HfTiSi2 (space group P21/m), (010) surface, 3.7 Å film | DFT-PBE | calculated band gap: 0.00 eV
SiGeO4 (space group C2221, No. 20) | HSE06+D3(BJ) | calculated band gap: 6.43 eV